Simulation summary

r2SCAN+rVV10 run on freestanding (010)-oriented Hf₀.₅Zr₀.₅O₂ thin film 6 cation layers thick, cut from the ferroelectric orthorhombic Pca2_1 phase, polar axis c, Hf and Zr in alternate planes, bare (remark: this method missed its lab check) finished: (d_1,2 − d_bulk)/d_bulk for cation planes numbered from the surface (mean over both sides of the slab) = -3.4 %, (d_2,3 − d_bulk)/d_bulk for cation planes numbered from the surface (mean over both sides of the slab) = 0.3 %, (d_3,4 − d_bulk)/d_bulk for cation planes numbered from the surface (mean over both sides of the slab) = -0.7 %
r2SCAN+rVV10 run on a free-standing (111) film of 5 cation layers cut from polar orthorhombic (Pca21) HfO2, polar axis c, at -3% biaxial strain, with 1 × (OH⁻ added on the positive face and H⁺ added on the negative face) per 42 Å² cell (remark: not checked against measurements) finished: percentage change from bulk in the separation of cation layers 1 and 2 (labelled from the positively polarised face) = 0.1 %, percentage change from bulk in the separation of cation layers 2 and 3 (labelled from the positively polarised face) = -0.3 %, percentage change from bulk in the separation of cation layers 3 and 4 (labelled from the positively polarised face) = 0.2 %, percentage change from bulk in the separation of cation layers 4 and 5 (labelled from the positively polarised face) = -0.2 %
r2SCAN+rVV10 run on slab model of the tetragonal ZrO₂ (001) surface (P42/nmc, free-standing, 5 cation layers), indexed on a 3.6 × 3.6 × 5.2 Å cell, bare (remark: this method missed its lab check) finished: (d_1,2 − d_bulk)/d_bulk for cation planes numbered from the surface (mean over both sides of the slab) = 1.8 %, (d_2,3 − d_bulk)/d_bulk for cation planes numbered from the surface (mean over both sides of the slab) = 1.2 %